When YGa4AlN6 (P3m1) is calculated with r²SCAN+D3(BJ), the volume per atom is 12 Å3/atom.
When V2ZrS5Te (P3m1) (on the lattice of V2MoS5Te) is calculated with HSE06+D3(BJ), the magnetization M is 0.2 μB per atom.
We ran DSH on ordered Mg0.75Zn0.25O (Imm2) and found that its computed energy gap is 5.9 eV.
When PbAl2S4 (I422) is calculated with hybrid DFT (HSE06), the computed energy gap is 3.0 eV.